DFT results

WTcSb in F-43m was studied in r²SCAN, fully quasi-harmonic, where its mean linear thermal expansion at 300 K in the full quasi-harmonic approximation by r2SCAN equals 5.8 10⁻⁶/K.
Within DFT (r2SCAN), ReAlSi in #107 is found to have a mean linear thermal expansion at 300 K in the full quasi-harmonic approximation by r2SCAN of 6.6 10⁻⁶/K and a share of the positive part of the expansion at 300 K that modes with a negative Grüneisen parameter cancel, by r2SCAN of 0.0 %.
Within DFT (r2SCAN), CoNiBeSi in P42/mmc is found to have a mean linear thermal expansion at 300 K in the full quasi-harmonic approximation by r2SCAN of 9.9 10⁻⁶/K and a share of the positive part of the expansion at 300 K that modes with a negative Grüneisen parameter cancel, by r2SCAN of 0.0 %.
Within r²SCAN, fully quasi-harmonic, CaBe2P2 in #164 is found to have a mean linear thermal expansion at 300 K in the full quasi-harmonic approximation by r2SCAN of 10.9 10⁻⁶/K.